First-principles data

amorphous indium gallium oxide with an atomic In:Ga ratio of 1:1, O atom (bonded to 3 In and 1 Ga; 3.98 Å from the defect) at interstitial H (charge +1; as a hydroxyl; nearest metals In at 2.7 Å, In at 2.7 Å, In at 2.8 Å, Ga at 3.0 Å and Ga at 3.4 Å) by LAK on r²SCAN geometries (remark: such values missed their lab check; a learned potential made the glass) => C_Q(¹⁷O) -2.35 MHz
amorphous gallium zinc oxide with an atomic Ga:Zn ratio of 1:2, O vacancy (charge +1; the missing O was bonded to 3 Ga and 1 Zn; nearest metals Ga at 1.7 Å, Ga at 1.9 Å, Ga at 2.3 Å, Zn at 2.4 Å and Ga at 3.1 Å) by HSE06 (remark: not checked against measurements; a learned potential made the glass) => energy with respect to the mean of the two adjacent charge states (positive means this state is never stable) 1.60 eV
SiH2Cl2 adsorbed on Si-terminated PtSi(011) (axes b < a < c) precovered with 4.4 PF3 per nm², 1.58 nm² cell by rev-vdW-DF2 (remark: the layer has a lower arrangement that the search missed; the search may have missed a lower arrangement of the layer) => q_Bader(ads) 0.02 e, adsorption-induced work function change -0.14 eV, upper end of the adsorbate's harmonic vibrational spectrum 2229 cm^-1
amorphous In-Ga-Zn oxide (In:Ga:Zn = 4:1:1), O atom (bonded to 3 In; 3.18 Å from the defect) at interstitial H (charge -1; as H on metal; nearest metals Zn at 1.7 Å, In at 1.8 Å, Ga at 2.8 Å, In at 3.3 Å and In at 3.4 Å) by HSE06 on r²SCAN geometries (remark: such values missed their lab check; a learned potential made the glass; usually not the lowest form at this charge) => C_Q(¹⁷O) 5.81 MHz
Tm-substituted polar orthorhombic Hf0.5Zr0.5O2 with Tm on 12.5% of cation sites and 3.12% of the O sites vacant to compensate it, stress-free, one quasi-random Hf14Zr14Tm4O62 cell by r²SCAN+rVV10 => mean BEC of Tm 3.90 e, mean BEC of Hf 5.16 e, mean BEC of Zr 5.28 e, mean BEC of O -2.61 e
amorphous gallium zinc oxide with an atomic Ga:Zn ratio of 2:1, O atom (bonded to 2 Ga and 1 Zn; 2.61 Å from the defect) at an O vacancy holding two H (charge +2; as one H on metal and a hydroxyl; the missing O was bonded to 2 Ga and 2 Zn; nearest metals Ga at 1.7 Å, Ga at 2.3 Å, Zn at 2.4 Å, Zn at 2.5 Å and Ga at 3.5 Å) by r2SCAN (remark: such values missed their lab check; a learned potential made the glass) => C_Q(¹⁷O) 5.90 MHz, asymmetry η_Q of the quadrupole coupling tensor 0.26
TS of the protolysis SiCl(CH3)3(g) + CH3SH(g) → SiCl(CH3)2(SCH3)(g) + CH4(g), singlet path by ωB97X-D3(BJ) => breaking Si–C bond length 2.16 Å, Mayer bond order of the breaking Si–C bond 0.61, breaking H–S bond length 1.77 Å, Mayer bond order of the breaking H–S bond 0.35, r_Si–S (forming bond) 2.48 Å, BO_Mayer(Si–S) of the forming bond 0.62
CH3Br/Mo5Si3(110) (Si-terminated) by optB88-vdW//rev-vdW-DF2 (remark: the same calculation in rev-vdW-DF2 missed its lab check on binding energies) => free energy of adsorption with harmonic vibrational contributions at 200 °C and 10 Pa 0.51 eV, free energy of adsorption with harmonic vibrational contributions at 300 °C and 10 Pa 0.74 eV, free energy of adsorption with harmonic vibrational contributions at 400 °C and 10 Pa 0.96 eV
germanium, substitutional Hg (Hg_Ge), at the measured lattice, charge 0, spin 1, about C3v symmetry, nucleus: Hg with 4 Ge at 2.50 to 2.57 Å, part of the defect and with the most spin by r²SCAN on HSE06 geometries (remark: the ground state is unsure; probably depends on the cell's size; sensitive to the k-mesh) => N↑ − N↓ in the atom's Voronoi cell 0.171 electrons
PH3 on the Al/Cu-terminated η2-CuAl(001) surface, with a the longest and b the shortest cell axis by r²SCAN+rVV10//rev-vdW-DF2 (remark: the same calculation in rev-vdW-DF2 missed its lab check on binding energies) => free energy of adsorption with harmonic vibrational contributions at 200 °C and 10 Pa 0.36 eV, free energy of adsorption with harmonic vibrational contributions at 300 °C and 10 Pa 0.57 eV, free energy of adsorption with harmonic vibrational contributions at 400 °C and 10 Pa 0.78 eV
hafnium silicate in I4_1/amd, Ti incorporated on the Hf sublattice (Ti_Hf), charge -1, spin 1/2, about D2d symmetry, nucleus: Ti with 8 O at 2.12 to 2.27 Å, part of the defect and with the most spin by HSE06 (remark: not checked against measurements) => C_Q(⁴⁷Ti) 80.8 MHz, asymmetry of the EFG tensor 0.00
4H-silicon carbide, Ti–P defect pair (Ti_Si–P_Si), 4H polytype, charge 0, spin 1/2, on the quasi-cubic site of Si and the quasi-cubic site of Si, about C1 symmetry, nucleus: C with 3 Si at 1.84 to 1.85 Å and 1 Ti at 2.11 Å, 2.11 Å from the atom with the most spin by HSE06 => carbon-13 contact hyperfine coupling -13.5 MHz, b(¹³C) (where A∥ = a + 2b) -0.81 MHz, N↑ − N↓ in the atom's Voronoi cell 0.013 electrons, PAW-sphere s spin population of the atom -0.002 electrons, p-projected spin magnetization within the atom's PAW sphere -0.008 electrons
molybdenum in Im-3m, cleavage fracture along a (100) sheet of H_i defects, 2.52 H per nm² or 1 per 4 primitive cells of the plane, neutral cell, cut between atomic planes 1.58 Å apart, with H in the crystal before cleaving by r2SCAN (remark: r2SCAN probably overstates the clean faces' magnetism) => q_Bader(H) -0.54 e, nearest H–Mo separation 1.836 Å
α-aluminum oxide, C incorporated on the O sublattice (C_O), net spin 1 μB at charge +3 and 0 μB at charge +2 by HISS (remark: it has rearranged away from the named sites) => configuration coordinate displacement ΔQ for the +3/+2 transition 1.58 amu^½ Å, largest single-atom relaxation between charge states +3 and +2 0.20 Å
a bilayer of PtSSe (S-Pt-Se from the bottom) on PtS2 in AbC AcB stacking, sites lettered from the bottom, anions in capitals, strained to a common lattice by HSE06-D3(BJ) on r²SCAN+rVV10 geometries (remark: not checked against measurements) => dipole potential step (upper vacuum relative to lower vacuum) 846.4 mV
gallium nitride, P–Ca defect pair (P_N–Ca_Ga), in its lowest form at each charge by DD-r²SCAN (remark: not checked against measurements) => algebraically smallest eigenvalue of P_ij, the elastic dipole tensor, in the 0 charge state (positive if the crystal expands) 19.2 eV, middle principal value of the elastic dipole tensor P_ij at q = 0 (positive = expands the crystal) 37.8 eV, maximum eigenvalue of the elastic dipole tensor P_ij for q = 0 (positive = expansive) 37.8 eV
tetragonal SrTiO3 in I4/mcm, Au on Ti's site, charge 0, spin 1/2, about C1 symmetry, nucleus: O with 1 Ti at 1.87 Å, 1 Au at 2.14 Å and 3 Sr at 2.54 to 2.89 Å, 2.14 Å from the atom with the most spin by HSE06 (remark: this charge is never the stable one; some of the distortion may be the host's own) => p-projected spin magnetization within the atom's PAW sphere 0.177 electrons
zinc-blende-type AlN alloyed with B and Y at cation fractions of 8.33% and 8.33%, respectively, stress-free, one quasi-random Al40B4Y4N48 cell by r²SCAN+rVV10 (remark: not checked against measurements) => a-axis lattice constant 4.379 Å
H diffusion along the coincidence interface of Ru(0001) with β-Si3N4(0001), matched at 25:3 surface cells, rotated by 30°, Si3N4 strained by 2.6% and 2.6% by PBEsol (remark: the same calculation in r2SCAN missed its lab check; an idealized interface) => H_i migration barrier, [2-1-10] direction 0.92 eV, H_i migration barrier, [01-10] direction 0.92 eV
clean TaC(100) surface with an adsorbed Mg_6 cluster, lowest form found, unreacted with the surface by RPBE (remark: the same calculation in r2SCAN+rVV10 missed its lab check; a larger cell may hold a lower, longer shape) => binding energy per atom relative to isolated adatoms (positive = bound) 0.67 eV, dissociation energy for loss of one atom as an isolated adatom 1.20 eV, formation energy per metal atom (reference: bulk metal) 0.01 eV, average energy per atom needed to remove all atoms of the cluster from the surface to vacuum as free atoms 1.33 eV, fragmentation energy, N → 4 + 2 atoms, both fragments adsorbed 1.10 eV, fragmentation energy, N → 3 + 3 atoms, both fragments adsorbed 1.24 eV
product complex of the gas-phase abstraction Ni(tmeda)Cl2 + Cl → Ni(CH3N(CH3)CH2CHN(CH3)CH3)Cl2 + HCl, doublet; tmeda: tetramethylethylenediamine by ωB97M-V//ωB97X-D3(BJ) (remark: not checked against measurements; spin-contaminated) => H_rel (298 K, separated reactants as zero) -90.8 kJ mol⁻¹
the reaction Si3H8* → SiH3SiH2SiH2* + H* on Si-terminated C54-TiSi2(111) precovered with 15.4 F per nm², 1.36 nm² cell by rev-vdW-DF2 (remark: this method missed its lab check on clean surfaces' barriers; the layer has a lower arrangement that the search missed; the surface itself rearranges; counts from the reactant's rearranged layer; may include a further rebuilding of the surface) => energy of the activated complex relative to the reactant in the gas phase 1.12 eV
amorphous 1:4:1 indium-gallium-zinc oxide, O atom (neighbours Ga at 1.91 Å (which has 5 O), In at 2.06 Å (5 O), In at 2.16 Å (6 O)), defect-free, quenched sample 3, 1 eV broadening, energy scale calibrated to ZnO's measured peak by r²SCAN with half a core hole (remark: not checked against measurements; a learned potential made the glass) => O K-edge absorption cross section at the 1st of 2 peaks 0.88 Mb, O K-edge absorption cross section at the 2nd of 2 peaks 1.14 Mb
bare (010)-oriented β-Ga2O3 surface, surface Ga atom (bonded to 3 O, and to N of the adsorbate; 0.1 Å below the adsorbate-free surface's top heavy atom) beside intact adsorbed pyridine, coverage 0.73 per nm² by r²SCAN on r²SCAN+rVV10 geometries (remark: the surface is metastable, as it has a lower form) => net Bader charge of the gallium atom in the ground state 1.85 e, net Bader charge of the core-ionized gallium atom, core-hole charge included 2.24 e
2H-MoTe2 in P63/mmc, K on Mo's site, with the pure elements as reservoirs by HSE06 (remark: a hybrid suits this metal reservoir poorly; not checked against measurements) => formation energy for E_F in the middle of the band gap 4.25 eV, most stable charge state with the Fermi level at midgap -1 e, formation energy at the VBM for charge state 0 4.66 eV, formation energy at the VBM for charge state -1 4.86 eV, formation energy at the VBM for charge state -2 5.54 eV
O vacancy near the interface of SiO2 on Si0.75Ge0.25(110) strained to Si, 5.1 Å into the amorphous SiO2 from interface 1, at a site bonded to 2 Si by TASK (remark: one site in one model; one charge is only metastable; the carrier is trapped on other atoms nearby; its rebonding leaves an atom further out short of a bond; the defect moves or rebonds away from this site; the same calculation in HSE06 missed its lab check) => (+1/0) charge transition level above the VBM of Si0.75Ge0.25 -1.48 eV
polar orthorhombic (Pca21) Hf0.5Zr0.5O2 with Pr on 6.25% of the cation sites and compensating vacancies on 1.56% of the O sites, stress-free, one quasi-random Hf15Zr15Pr2O63 cell, lowest unconstrained path found for polarization reversal in 32 formula units by r2SCAN (remark: not checked against measurements) => barrier height for polarization switching 47.2 meV per formula unit
Q³ α-cristobalite SiO2(101) surface (4.9 SiOH nm⁻²), band of the O-H stretch of OH bonded to Hf (the 3rd highest in wavenumber of 3 such; one mode per cell) at the reacting site after the step O-HfCl(OH)2* + H2O → O-Hf(OH)3* + HCl (earlier: HfCl4 binds at O-H and loses Cl as HCl, then H2O replaces the grafted group's Cl with OH, releasing HCl (twice)), 1.6 nm² cell by r²SCAN+rVV10 (remark: the product may have lower forms) => mean length of the bonds involved in the stretch 0.962 Å, Cartesian spring constant between the bonded atoms along the internuclear axis 49.6 eV/Å²
ordered Hf0.5Zr0.5O2 in Pc, vacancy–W defect pair (Va_O–W_Hf), polar orthorhombic phase, Hf and Zr in alternate (001) planes, charge -1, spin 1/2, on the O site with 1 Hf and 2 Zr at a mean 2.11 Å, about C1 symmetry, nucleus: Zr with 7 O at 2.03 to 2.32 Å, 3.44 Å from the atom with the most spin by PBEsol on HSE06 geometries (remark: hardly checked against measurements for such a metal; this charge is never the stable one; the ground state is unsure; the isotropic part lacks core polarization) => ⁹¹Zr anisotropic hyperfine coupling constant b (A∥ = a + 2b) 0.43 MHz
amorphous gallium zinc oxide with an atomic Ga:Zn ratio of 5:1, Ga atom (neighbours O at 1.82, 1.84 and 1.90 Å; H at 1.80 Å; nearest metal Ga at 2.70 Å; 1.58 Å from the defect) at an O vacancy holding one H (charge 0; as H on metal; the missing O was bonded to 3 Ga and 1 Zn; nearest metals Ga at 1.6 Å, Ga at 1.9 Å, Ga at 2.0 Å, Zn at 2.6 Å and Ga at 3.5 Å) by LAK on r²SCAN geometries (remark: a learned potential made the glass; this form is never the stable one in HSE06) => integrated s spin density within the atom's PAW sphere 0.021 electrons, p-projected spin density integrated over the atomic PAW sphere 0.041 electrons, spin-up minus spin-down d occupation in the atom's PAW sphere 0.019 electrons
excess Ta atom in non-crystalline Cu50Zr50, relaxed from the largest voids, mean over sites by r2SCAN (remark: a learned potential made the glass) => magnetic moment on Ta at its relaxed site 0 Bohr magnetons, separation of the tantalum atom from its closest neighbor in the relaxed state 2.56 Å
aluminum nitride, Zn incorporated on the Al sublattice (Zn_Al), charge 0, spin 1/2, about C3v symmetry, nucleus: Al with 4 N at 1.89 to 1.90 Å, 4.91 Å from the atom with the most spin, mean of 3 alike by PBEsol on HSE06 geometries => quadrupole coupling constant C_Q(²⁷Al) 1.27 MHz, N↑ − N↓ in the atom's Voronoi cell 0.004 electrons